Simulation summary

Calculations on gaseous CH2FCH2F (name: 1,2-difluoroethane) with ωB97X-D3(BJ) yield a C-F bond length of 1.387 Å, a C-H bond length of 1.095 Å and a C-C distance of 1.505 Å.